crystal, system, theory, remark, "infrared intensity (per cell, field normal to the surface) [km/mol]"
amorphous SiO2 slab bearing 4.1 OH per square nanometer of surface, "band of the symmetric Si-Cl stretch of Cl bonded to Si (mixed with the skeletal bend at Si bonded to two Cl, O and Si; Si-Si stretch of Si bonded to three Cl and Si; the lower in wavenumber of 2 such; one mode per cell) at the reacting site after the step O-H* + Si2Cl6 → O-Si(SiCl3)Cl2* + HCl (SiCl3 = trichlorosilyl), cell area 1.5 nm²", GGA-PBEsol, "not checked against measurements; one small patch, and a learned potential made the glass; the product may have lower forms; less sure, as it couples to atoms that were held", 1.2